Simulation summary

* cubic CsKGeCl6 [F-43m]: LDA (remark: doubtful: it includes the strain energy of another functional's geometry) energy of mixing from K2GeCl6 and Cs2GeCl6 in the I4/m structure 8.113 meV/atom